Computed values

NiCu2 [Immm]; r2SCAN; E_f 0.04 eV per atom
LiCuAuSn [P-3m1]; r2SCAN; E_f -0.27 eV per atom
PBrF₄ [Cmcm]; r2SCAN+D4; E_f -2.28 eV per atom
Sc₄ZrSi₅ [Cmcm]; PBE; E_f -0.85 eV per atom
Sr₄OsO₆Cl [P-1]; r2SCAN+rVV10; E_f -2.45 eV per atom
Tl2Hg5Te6 [C2/c]; r2SCAN; E_f -0.17 eV per atom
Sc₃Cu₄Si₄ [Immm]; PBEsol; E_f -0.69 eV per atom
AgCrSnS₄ [Imma]; r2SCAN; E_f -0.67 eV per atom